Simulation summary

Crystal; Symmetry; Theory; Computed Eg [eV]
C8H16Cl2S2Se; C2/c; r²SCAN+rVV10; 2.49
TlHgBr2F; P2_1/m, No. 11; hybrid DFT (HSE06); 3.02
C12H9I2N3Pb; Cc, No. 9; hybrid DFT (HSE06); 2.38
calcite LuBO3; R-3c; hybrid DFT (HSE06); 7.00